Calculations on the reaction Rh(C2H4)2(acac)(g) + 3/4 chd(g) → Rh(s) + 5/4 C6H6(g) + 2 C2H4(g) + 2 CO(g) + 11/4 H2(g) (acac: acetylacetonate, chd: 1,3-cyclohexadiene) with rev-vdW-DF2 (remark: this method missed its lab check, putting depositions too far uphill) yield an electronic contribution to the reaction energy of 3.16 eV, a Gibbs free energy of reaction at 200 °C and 1 bar partial pressure of each gas of -1.81 eV, a Gibbs free energy of reaction at 300 °C and 1 bar partial pressure of each gas of -2.67 eV and a Gibbs free energy of reaction at 400 °C and 1 bar partial pressure of each gas of -3.53 eV. Calculations on the reaction NiCp(NO)(g) + 2 SiH3Cl(g) → NiSi2(s) + 5/2 C2H2(g) + 2 H2(g) + NO(g) + 2 HCl(g) with r²SCAN+rVV10//rev-vdW-DF2 (remark: this method missed its lab check, putting depositions too far uphill) yield an electronic contribution to the reaction energy of 6.49 eV, a Gibbs free energy of reaction at 200 °C and 1 bar partial pressure of each gas of 3.16 eV, a Gibbs free energy of reaction at 300 °C and 1 bar partial pressure of each gas of 2.54 eV and a Gibbs free energy of reaction at 400 °C and 1 bar partial pressure of each gas of 1.91 eV. Calculations on the reaction MoOF4(g) + 3 HCOOH(g) → Mo(s) + 3 CO2(g) + H2O(g) + 4 HF(g) with r²SCAN+rVV10//rev-vdW-DF2 (remark: this method missed its lab check, putting depositions too far uphill) yield an electronic contribution to the reaction energy of 1.46 eV, a Gibbs free energy of reaction at 200 °C and 1 bar partial pressure of each gas of -1.10 eV, a Gibbs free energy of reaction at 300 °C and 1 bar partial pressure of each gas of -1.60 eV and a Gibbs free energy of reaction at 400 °C and 1 bar partial pressure of each gas of -2.10 eV. With RPBE//rev-vdW-DF2, we obtain for the reaction 2 Al3Ta(s) + Ta(CH3O)5(g) → 5/3 Al2O3(s) + 2/3 Al4C3(s) + 3 TaC(s) + 15/2 H2(g) (remark: this method missed its lab check, putting depositions too far uphill) an electronic contribution to the reaction energy of -9.40 eV, a Gibbs free energy of reaction at 200 °C and 1 bar partial pressure of each gas of -13.63 eV, a Gibbs free energy of reaction at 300 °C and 1 bar partial pressure of each gas of -14.15 eV and a Gibbs free energy of reaction at 400 °C and 1 bar partial pressure of each gas of -14.70 eV. With RPBE//rev-vdW-DF2, we obtain for the reaction TaF5(g) + 5 AlCl3(g) + 5/2 H2(g) → Ta(s) + 5 AlCl2F(g) + 5 HCl(g) (remark: this method missed its lab check, putting depositions too far uphill) an electronic contribution to the reaction energy of 4.17 eV, a Gibbs free energy of reaction at 200 °C and 1 bar partial pressure of each gas of 2.89 eV, a Gibbs free energy of reaction at 300 °C and 1 bar partial pressure of each gas of 2.62 eV and a Gibbs free energy of reaction at 400 °C and 1 bar partial pressure of each gas of 2.35 eV. Calculations on the reaction RuOF4(g) + SiH(CH3)3(g) → Ru(s) + SiF4(g) + CO(g) + 2 H2(g) + 2 CH3(g) with r²SCAN+rVV10//rev-vdW-DF2 (remark: this method missed its lab check, putting depositions too far uphill) yield an electronic contribution to the reaction energy of -3.38 eV, a Gibbs free energy of reaction at 200 °C and 1 bar partial pressure of each gas of -6.41 eV, a Gibbs free energy of reaction at 300 °C and 1 bar partial pressure of each gas of -6.93 eV and a Gibbs free energy of reaction at 400 °C and 1 bar partial pressure of each gas of -7.45 eV. With RPBE//rev-vdW-DF2, we obtain for the reaction Co(iPr-dad)2(g) + 2 SiH4(g) → CoSi2(s) + 4 CH3CHCH2(g) + 4 HCN(g) + 6 H2(g) (iPr-dad: 1,4-diisopropyl-1,4-diazabutadiene) (remark: this method missed its lab check, putting depositions too far uphill) an electronic contribution to the reaction energy of 4.08 eV, a Gibbs free energy of reaction at 200 °C and 1 bar partial pressure of each gas of -5.08 eV, a Gibbs free energy of reaction at 300 °C and 1 bar partial pressure of each gas of -6.75 eV and a Gibbs free energy of reaction at 400 °C and 1 bar partial pressure of each gas of -8.41 eV. With r²SCAN+rVV10//rev-vdW-DF2, we obtain for the reaction RuCp2(g) + Al(CH3)3(g) + 1.265 H2(g) → RuAl(s) + 37/17 CpH(g) + 36/17 CH4(g) (remark: this method missed its lab check, putting depositions too far uphill) an electronic contribution to the reaction energy of -2.22 eV, a Gibbs free energy of reaction at 200 °C and 1 bar partial pressure of each gas of -2.60 eV, a Gibbs free energy of reaction at 300 °C and 1 bar partial pressure of each gas of -2.72 eV and a Gibbs free energy of reaction at 400 °C and 1 bar partial pressure of each gas of -2.82 eV. Calculations on the reaction IrCl(CO)3(g) + SiH3CH3(g) → IrSi(s) + 3 CO(g) + H2(g) + CH3(g) + HCl(g) with r²SCAN+rVV10//rev-vdW-DF2 (remark: this method missed its lab check, putting depositions too far uphill) yield an electronic contribution to the reaction energy of 2.49 eV, a Gibbs free energy of reaction at 200 °C and 1 bar partial pressure of each gas of -0.31 eV, a Gibbs free energy of reaction at 300 °C and 1 bar partial pressure of each gas of -0.82 eV and a Gibbs free energy of reaction at 400 °C and 1 bar partial pressure of each gas of -1.34 eV. Calculations on the reaction Ni(iPr-dad)2(g) + 6 Al(CH3)2Cl(g) → NiAl3(s) + 3 Al(CH3)Cl2(g) + 6 CH3CCH(g) + 3/2 C2H2(g) + 4 HCN(g) + 14 H2(g) (iPr-dad: 1,4-diisopropyl-1,4-diazabutadiene) with optB88-vdW//rev-vdW-DF2 (remark: this method missed its lab check, putting depositions too far uphill) yield an electronic contribution to the reaction energy of 25.60 eV, a Gibbs free energy of reaction at 200 °C and 1 bar partial pressure of each gas of 8.36 eV, a Gibbs free energy of reaction at 300 °C and 1 bar partial pressure of each gas of 5.48 eV and a Gibbs free energy of reaction at 400 °C and 1 bar partial pressure of each gas of 2.57 eV. With r²SCAN+rVV10//rev-vdW-DF2, we obtain for the reaction Ru(tmm)(CO)3(g) + 1/3 Si3H8(g) → RuSi(s) + 2 C2H4(g) + 3 CO(g) + 1/3 H2(g) (tmm: trimethylenemethane) (remark: this method missed its lab check, putting depositions too far uphill) an electronic contribution to the reaction energy of 1.34 eV, a Gibbs free energy of reaction at 200 °C and 1 bar partial pressure of each gas of -1.53 eV, a Gibbs free energy of reaction at 300 °C and 1 bar partial pressure of each gas of -2.10 eV and a Gibbs free energy of reaction at 400 °C and 1 bar partial pressure of each gas of -2.66 eV. With r²SCAN+rVV10//rev-vdW-DF2, we obtain for the reaction 3/2 [RhCl(CO)2]2(g) + 11/4 Si2H6(g) → Rh3Si4(s) + 3/2 SiCl2(g) + 6 CO(g) + 33/4 H2(g) (remark: this method missed its lab check, putting depositions too far uphill) an electronic contribution to the reaction energy of -0.85 eV, a Gibbs free energy of reaction at 200 °C and 1 bar partial pressure of each gas of -8.19 eV, a Gibbs free energy of reaction at 300 °C and 1 bar partial pressure of each gas of -9.57 eV and a Gibbs free energy of reaction at 400 °C and 1 bar partial pressure of each gas of -10.94 eV. Calculations on the reaction Ti(N(CH3)2)4(g) + 1/2 [AlI3]2(g) + 3/2 H2(g) → TiAl(s) + 2 HN(CH3)2(g) + 2 CH3NCH2(g) + 3 HI(g) with rev-vdW-DF2 (remark: this method missed its lab check, putting depositions too far uphill) yield an electronic contribution to the reaction energy of 6.58 eV, a Gibbs free energy of reaction at 200 °C and 1 bar partial pressure of each gas of 3.49 eV, a Gibbs free energy of reaction at 300 °C and 1 bar partial pressure of each gas of 2.90 eV and a Gibbs free energy of reaction at 400 °C and 1 bar partial pressure of each gas of 2.32 eV. With RPBE//rev-vdW-DF2, we obtain for the reaction IrCp(CO)2(g) + 1/2 H2(g) → Ir(s) + CpH(g) + 2 CO(g) (remark: this method missed its lab check, putting depositions too far uphill) an electronic contribution to the reaction energy of 1.24 eV, a Gibbs free energy of reaction at 200 °C and 1 bar partial pressure of each gas of 0.11 eV, a Gibbs free energy of reaction at 300 °C and 1 bar partial pressure of each gas of -0.11 eV and a Gibbs free energy of reaction at 400 °C and 1 bar partial pressure of each gas of -0.33 eV. Calculations on the reaction TiCl4(g) + 3/2 [AlCl3]2(g) + 13/2 H2(g) → Al3Ti(s) + 13 HCl(g) with r²SCAN+rVV10//rev-vdW-DF2 (remark: this method missed its lab check, putting depositions too far uphill) yield an electronic contribution to the reaction energy of 14.80 eV, a Gibbs free energy of reaction at 200 °C and 1 bar partial pressure of each gas of 11.98 eV, a Gibbs free energy of reaction at 300 °C and 1 bar partial pressure of each gas of 11.39 eV and a Gibbs free energy of reaction at 400 °C and 1 bar partial pressure of each gas of 10.82 eV. Calculations on the reaction 3 RuSi(s) + RuH2(PF3)4(g) → 4 RuP(s) + 3 SiF4(g) + H2(g) with r²SCAN+rVV10//rev-vdW-DF2 (remark: this method missed its lab check, putting depositions too far uphill) yield an electronic contribution to the reaction energy of -8.93 eV, a Gibbs free energy of reaction at 200 °C and 1 bar partial pressure of each gas of -11.00 eV, a Gibbs free energy of reaction at 300 °C and 1 bar partial pressure of each gas of -11.39 eV and a Gibbs free energy of reaction at 400 °C and 1 bar partial pressure of each gas of -11.78 eV. Calculations on the reaction NbI5(g) + Si2Cl6(g) + 11/2 H2(g) → NbSi2(s) + 6 HCl(g) + 5 HI(g) with RPBE//rev-vdW-DF2 (remark: this method missed its lab check, putting depositions too far uphill) yield an electronic contribution to the reaction energy of 5.48 eV, a Gibbs free energy of reaction at 200 °C and 1 bar partial pressure of each gas of 2.78 eV, a Gibbs free energy of reaction at 300 °C and 1 bar partial pressure of each gas of 2.25 eV and a Gibbs free energy of reaction at 400 °C and 1 bar partial pressure of each gas of 1.74 eV. With r²SCAN+rVV10//rev-vdW-DF2, we obtain for the reaction Sc(Me-amd)3(g) + 3 AlH3(N(CH3)3)(g) → Al3Sc(s) + 3 N(CH3)3(g) + 3 CH3CHNCH3(g) + 3 HCN(g) + 6 H2(g) (Me-amd: N,N'-dimethylacetamidinate) (remark: this method missed its lab check, putting depositions too far uphill) an electronic contribution to the reaction energy of 9.01 eV, a Gibbs free energy of reaction at 200 °C and 1 bar partial pressure of each gas of 1.03 eV, a Gibbs free energy of reaction at 300 °C and 1 bar partial pressure of each gas of -0.44 eV and a Gibbs free energy of reaction at 400 °C and 1 bar partial pressure of each gas of -1.90 eV. Calculations on the reaction TiCpCl3(g) + Si2Cl6(g) + 7 H2(g) → TiSi2(s) + 5/2 C2H4(g) + 9 HCl(g) with RPBE//rev-vdW-DF2 (remark: this method missed its lab check, putting depositions too far uphill) yield an electronic contribution to the reaction energy of 6.41 eV, a Gibbs free energy of reaction at 200 °C and 1 bar partial pressure of each gas of 4.51 eV, a Gibbs free energy of reaction at 300 °C and 1 bar partial pressure of each gas of 4.06 eV and a Gibbs free energy of reaction at 400 °C and 1 bar partial pressure of each gas of 3.62 eV. With RPBE//rev-vdW-DF2, we obtain for the reaction 4/3 RuAl(s) + RuCl4(g) → 4/3 AlCl3(s) + 7/3 Ru(s) (remark: this method missed its lab check, putting depositions too far uphill) an electronic contribution to the reaction energy of -4.02 eV, a Gibbs free energy of reaction at 200 °C and 1 bar partial pressure of each gas of -2.85 eV, a Gibbs free energy of reaction at 300 °C and 1 bar partial pressure of each gas of -2.62 eV and a Gibbs free energy of reaction at 400 °C and 1 bar partial pressure of each gas of -2.40 eV. Calculations on the reaction MoO2Br2(g) + 5 SiH2Cl2(g) → MoSi2(s) + SiBr2(g) + 2 SiO(g) + 10 HCl(g) with rev-vdW-DF2 (remark: this method missed its lab check, putting depositions too far uphill) yield an electronic contribution to the reaction energy of 9.17 eV, a Gibbs free energy of reaction at 200 °C and 1 bar partial pressure of each gas of 4.60 eV, a Gibbs free energy of reaction at 300 °C and 1 bar partial pressure of each gas of 3.70 eV and a Gibbs free energy of reaction at 400 °C and 1 bar partial pressure of each gas of 2.81 eV.